Silicon at an interstitial site in Zn3MgSe4 (P-43m) (an ordered alloy) was studied in r2SCAN with HSE06 band edges (remark: a lower state may be missing), where its zero phonon line (hole capture at charge +1) equals 1.37 eV, its relaxation energy (hole capture at charge +1) equals 0.95 eV, its mean phonon energy (hole capture at charge +1) equals 16 meV, its lower bound on the Huang Rhys factor (hole capture at charge +1) equals 58.0 and its classical barrier to nonradiative capture (hole capture at charge +1) equals 0.05 eV.
An N atom (in C2H8N, which has no bond to the surface; bonded to 2 H and 2 C; donating 2 H bonds to O) of reacted HNMe2 (turned into C2H8N (with H from the slab, with no bond to the surface)) on hydroxylated anatase TiO2(001) at a terminal OH coverage of 4.7 nm⁻² (coverage 0.78 per nm²) was studied in r2SCAN on r2SCAN+rVV10 geometries (remark: the real surface's full reconstruction is left out; other products may be lower), where its Bader charge of N (ground state) equals -1.21 e, its Bader charge of N (with the core hole, counting its charge) equals -1.24 e and its adsorbate's gain of Bader electrons with the core hole (which overstates the charge transfer) equals 0.17.
Within a collision-limit estimate on CCSD(T)//PBE0-D3(BJ), the gas-phase reaction ZnMePh → ZnMe + Ph (remark: not checked against measurements) is found to have a log10 of an upper bound on the high-pressure rate constant in s⁻¹ (200 °C) of -21.7, a log10 of an upper bound on the high-pressure rate constant in s⁻¹ (300 °C) of -14.7 and a log10 of an upper bound on the high-pressure rate constant in s⁻¹ (400 °C) of -9.8.
AlH3F* → AlH3* + F* on Al/Ru-terminated RuAl(110) was studied in r2SCAN+rVV10//rev-vdW-DF2 (remark: the same calculation in rev-vdW-DF2 missed its lab check; the slab's lower magnetic state isn't used; the top lies below the separated reactants or products), where its activation barrier from the adsorbed reactant equals 0.39 eV.